formula, system, method, "qB(reacting Fe, TS) [e]"
"hydroxylated (101) surface of α-cristobalite SiO2, 4.9 OH nm⁻², all single silanols", "reaction O-Fe(C5H5)* + H2O + H2O → O-Fe(OH)* + CpH + H2O (co-reactant's ligand exchange; following O-H* + FeCp2 → O-Fe(C5H5)* + CpH; the grafted Fe is bonded to one O and one OH of the surface), 1.63 nm² surface cell", r2SCAN+rVV10, 1.29